Calculated properties

monoclinic HfO2 (P21/c), Ca on Hf's site next to Zr on Hf's site, charge -1, spin 1/2, about C1 symmetry, nucleus: O with 1 O at 2.13 Å and 4 Hf at 2.21 to 2.34 Å, 2.13 Å from the atom with the most spin by PBEsol on HSE06 geometries (remark: this charge is never the stable one) => isotropic part of the ¹⁷O hyperfine tensor -50.2 MHz, electron–nuclear dipolar coupling constant T for ¹⁷O (A∥ = A_iso + 2T) -53.3 MHz, eQV_zz/h at the ¹⁷O nucleus -5.18 MHz, Voronoi spin population of the atom 0.339 electrons